Calculated properties

- Y4Bi2Sb (I-42d, #122): r²SCAN+rVV10 V/N 29 Å³/atom